Simulation summary

DFT (PBEsol) gives ZnMnS₂ (P3̄m1, No. 164) (remark: not the ground state) a ΔE_f of -0.47 eV atom⁻¹. SevenNet-l3i5 (machine-learned potential) gives Ta6AuCu (Pm-3) a ΔE_f of 0.06 eV atom⁻¹. DFT (PBE) predicts that ScB₅P₆ (Amm2, No. 38) (remark: doubtful: it includes the strain energy of another functional's geometry) has a ΔE_f of 0.18 eV atom⁻¹. DFT (PBE) predicts that NiAuCaP₂ (I4̄m2, No. 119) (remark: doubtful: it includes the strain energy of another functional's geometry) has a ΔE_f of -0.52 eV atom⁻¹. DFT-LDA gives NbSe₂F (Amm2, No. 38) a ΔE_f of -1.19 eV atom⁻¹. DFT (PBE) predicts that WGeSi₂O₈ (P3, No. 143) has a ΔE_f of -1.99 eV atom⁻¹. DFT (PBEsol) predicts that Sn₆AgNiAu₄ (P3m1, No. 156) has a ΔE_f of -0.19 eV atom⁻¹. r2SCAN meta-GGA predicts that MoW (Cmmm, No. 65) has a ΔE_f of 0.00 eV atom⁻¹.